Compound	Case	Functional	c-axis longitudinal speed of sound under open-circuit conditions [km s⁻¹]
wurtzite AlN with Zn on 4.17% of the cation sites and Ge on 4.17% of the cation sites	stress-free, one quasi-random Al44Zn2Ge2N48 cell	r²SCAN	10.75